Calculated properties

## Al1 Bi1 La2 O6 [R-3, #148]
SevenNet-l3i5 (machine-learned potential) results
lowest optical-branch frequency at the BZ center (negative for an imaginary mode): 105.0 cm⁻¹

## Ga2TeSe [P-6m2], +2.4% biaxial strain in the (0001) plane, other dimensions held
PBE+D3(BJ) results
lowest optical-branch frequency at the BZ center (negative for an imaginary mode): 17.41 cm⁻¹

## half-Heusler TiPtSn
r2SCAN meta-GGA results
lowest optical-branch frequency at the BZ center (negative for an imaginary mode): 182.3 cm⁻¹
average high-frequency dielectric constant: 18.25
orientationally averaged refractive index in the long-wavelength limit: 4.272
birefringence (ne − no): 0.000

## Te2 W1, 2D sheet, uniaxial strain of -1.6% in the sheet plane, transverse to the shortest primitive vector
DFT (PBE) results
lowest optical-branch frequency at the BZ center (negative for an imaginary mode): 118.1 cm⁻¹

## hexagonal InN
PET-OMat-S+D3(BJ) (machine-learned potential) results
lowest optical-branch frequency at the BZ center (negative for an imaginary mode): 90.21 cm⁻¹

## Cl2 Co1, 2D sheet, uniaxial strain of -1.5% parallel to the shortest primitive vector
r2SCAN meta-GGA results
lowest optical-branch frequency at the BZ center (negative for an imaginary mode): 157.7 cm⁻¹

## LaY [P-6m2], at 4 GPa
DFT (PBE) results
lowest optical-branch frequency at the BZ center (negative for an imaginary mode): 49.52 cm⁻¹

## zinc-blende SiGe, (001) biaxial strain, ε = +1.5%
Tersoff (force field) results
lowest optical-branch frequency at the BZ center (negative for an imaginary mode): 431.8 cm⁻¹

## Lu1 O7 Si2 Y1 [C2, #5], 3 GPa
DFT (PBEsol) results
lowest optical-branch frequency at the BZ center (negative for an imaginary mode): 98.63 cm⁻¹
average high-frequency dielectric constant: 3.314
orientationally averaged refractive index in the long-wavelength limit: 1.820

## L12 Fe3Pt [Pm-3m], -1% biaxial strain in the (001) plane
CHGNet 0.3.0 (machine-learned potential) results
lowest optical-branch frequency at the BZ center (negative for an imaginary mode): -60.02 cm⁻¹

## Cr1 N3 Ti2 [P-3m1, #164]
PET-OMat-S (machine-learned potential) results
lowest optical-branch frequency at the BZ center (negative for an imaginary mode): 133.0 cm⁻¹

## CaSO4 [F-43m], +0.5% uniaxial strain along [001]
DFT (PBEsol) results
remark: doubtful: differences from other cells or methods may come from unequal k-meshes, smearings or other settings
lowest optical-branch frequency at the BZ center (negative for an imaginary mode): -32.08 cm⁻¹

## defect chalcopyrite ZnIn2Se4
DFT (PBEsol) results
lowest optical-branch frequency at the BZ center (negative for an imaginary mode): 64.85 cm⁻¹

## As2 B1 Ga1 [R3m, #160], ε_biax = +2% in the (10-10) plane, all other strains zero
CHGNet 0.3.0 (machine-learned potential) results
lowest optical-branch frequency at the BZ center (negative for an imaginary mode): 40.69 cm⁻¹

## AgIn [P-6m2], +0.75% uniaxial strain along [11-20]
DFT (PBE) results
lowest optical-branch frequency at the BZ center (negative for an imaginary mode): 64.50 cm⁻¹

## Ge1 La2 Mg1 O6 [P4/mmm, #123]
SevenNet-l3i5 (machine-learned potential) results
lowest optical-branch frequency at the BZ center (negative for an imaginary mode): 44.50 cm⁻¹

## h-BN
GFN1-xTB (tight binding) results
lowest optical-branch frequency at the BZ center (negative for an imaginary mode): 18.32 cm⁻¹

## Ag1 Al3 [P4/mmm, #123], lattice parameters set to CoAl3 values
DFT (PBE) results
lowest optical-branch frequency at the BZ center (negative for an imaginary mode): 116.0 cm⁻¹

## TiMoCN [P3m1]
DFT (PBEsol) results
lowest optical-branch frequency at the BZ center (negative for an imaginary mode): 192.8 cm⁻¹

## B4 Mo1 Ta1 [P-6m2, #187]
PET-OMat-S (machine-learned potential) results
lowest optical-branch frequency at the BZ center (negative for an imaginary mode): 102.2 cm⁻¹

## YScInN3 [I4mm], -1% biaxial strain in the (100) plane
PET-OMAD-S (machine-learned potential) results
lowest optical-branch frequency at the BZ center (negative for an imaginary mode): 113.4 cm⁻¹

## ZrGeO4 [I-4m2], at 6 GPa
AM05 results
lowest optical-branch frequency at the BZ center (negative for an imaginary mode): 162.3 cm⁻¹

## As1 Li2 P1 Sr2 [Pmm2, #25]
PET-MAD-S 1.6 (machine-learned potential) results
lowest optical-branch frequency at the BZ center (negative for an imaginary mode): 73.42 cm⁻¹

## S [P3121, #152]
DFT (PBE) results
remark: doubtful: it relaxed to a cell whose proportions differ from the given one's by over 8%
lowest optical-branch frequency at the BZ center (negative for an imaginary mode): 70.68 cm⁻¹

## Ba2 O6 Sn1 Ti1 [Fm-3m, #225]
rigid-ion Morse (force field) results
lowest optical-branch frequency at the BZ center (negative for an imaginary mode): 125.4 cm⁻¹

## Al1 Ga3 N4 [P3m1, #156], (0001) biaxial strain, ε = +3%
PET-MAD-S 1.6 (machine-learned potential) results
lowest optical-branch frequency at the BZ center (negative for an imaginary mode): 112.9 cm⁻¹

## Ir1 Pt1 Si4 Ti2 [Pm, #6]
PET-OMat-S (machine-learned potential) results
lowest optical-branch frequency at the BZ center (negative for an imaginary mode): 59.03 cm⁻¹

## fluorite-type PtAl2
PET-OMat-S (machine-learned potential) results
lowest optical-branch frequency at the BZ center (negative for an imaginary mode): 216.2 cm⁻¹

## Al4 As1 Sb3 [P-43m, #215]
DFT (PBEsol) results
lowest optical-branch frequency at the BZ center (negative for an imaginary mode): 64.92 cm⁻¹
birefringence (ne − no): 0.000

## CuAu-ordered InGaP2 [P-4m2]
DFT-LDA results
lowest optical-branch frequency at the BZ center (negative for an imaginary mode): 77.36 cm⁻¹

## Ti [P6/mmm, #191], (11-20) biaxial strain, ε = +1.6%
EAM (force field) results
lowest optical-branch frequency at the BZ center (negative for an imaginary mode): -81.48 cm⁻¹

## Li1 Na1 Nb2 Se6 [R32, #155]
SevenNet-0 (machine-learned potential) results
lowest optical-branch frequency at the BZ center (negative for an imaginary mode): -129.6 cm⁻¹